Computed values

Crystal & Space group & Case & Theory & Result \\
\hline
YOBr & R-3m & - & r2SCAN meta-GGA & electronic permittivity by r2SCAN 3.58 \\
4H-SiC:Al ([Al] = 10^20.3 cm⁻³, growth temperature 2100 °C, anion share 1) & - & - & HSE06 with charged-cell correction & acceptor level 0.213 eV \\
Na-doped SnS (10^19.5 cm⁻³) grown at 650 °C with an anion share of 1 & - & - & VASP (PBEsol with hybrid band edges) & log10 of the holes per cm³ 19.83; acceptor level 0.00140 eV; log10 of the compensating charge per cm³ 14.48; supersaturation -0.363 eV \\
CoCuGa3 & P3m1 & (10-10) surface & RPBE & barrier to splitting gaseous H2 in RPBE 0.86 eV; transition-state energy for splitting H2 in RPBE 0.86 eV; energy of H2's fragments side by side in RPBE 0.36 eV \\